First-principles data

We ran r2SCAN on an O atom (bonded to 1 In and 2 Ga; 2.81 Å from the defect) at interstitial H (charge -1; as a hydroxyl; nearest metals Ga at 2.2 Å, Zn at 2.4 Å, In at 2.7 Å, Ga at 2.8 Å and Zn at 2.9 Å) in low-density a-InGaZnO<sub>4</sub> (ρ = 5.53 g/cm³) (remark: such values missed their lab check; a learned potential made the glass; metals trap two of the electrons, and in HSE06 such forms are almost never as stable as charge +1; includes a lasting rearrangement of the glass) and found that its ¹⁷O QCC (C_Q) is 5.52 MHz and its asymmetry parameter η of the electric field gradient tensor is 0.59.